{"compound": "CrB-type YGe", "space_group": "Cmcm, No. 63", "system": "-1.6% biaxial strain parallel to (001)", "method": "HSEsol", "computed band gap [eV]": 0.00, "measured": "unstrained YGe (Cmcm): band gap = 0 eV (metallic, no gap)"}
{"compound": "Cs2PuBr6", "space_group": "P-3m1, No. 164", "method": "HSE06+SOC", "largest spin moment on one atom [μB]": 3.722, "largest orbital moment on one atom, in size [μB]": 4.127}
{"compound": "RuTiAl", "space_group": "I4mm, No. 107", "method": "HISS", "density of states within about 0.4 eV of the Fermi level [states/eV per atom]": 0.196, "spin polarisation near the Fermi level [%]": 82.61, "highest zone-centre vibration of the computed cell [cm⁻¹]": 414.1, "largest spin moment on one atom [μB]": 0.748, "energy of mixing from RuAl2 and RuTi2 in the I4/mmm structure [meV/atom]": -14.61}
{"compound": "Hf4C2SbP", "space_group": "P-6m2, No. 187", "method": "DFT-PBEsol", "resistivity at 300 K [μΩ cm]": 55.2}
{"compound": "ordered W2.5Mo0.5Si", "space_group": "P-4m2, No. 115", "method": "DFT-r2SCAN", "resistivity at 300 K [μΩ cm]": 14.0}
{"compound": "TaTi3V2Cu2", "space_group": "Pmm2, No. 25", "method": "DFT-r2SCAN", "mean distance from Ta to its 14 nearest neighbours [Å]": 2.840}
{"compound": "Ta2NbSi", "space_group": "Ama2, No. 40", "method": "DFT-r2SCAN", "density [g/cm³]": 12.10, "mean distance to the nearest neighbour [Å]": 2.606, "lattice constant a [Å]": 5.144, "lattice constant b [Å]": 7.179, "lattice constant c [Å]": 7.180, "mean distance from Nb to its 14 nearest neighbours [Å]": 2.967}
{"compound": "Zr2TiAl", "space_group": "Fm-3m", "method": "DFT-HSE06", "remark": "doubtful", "volume [Å³/atom]": 20.0}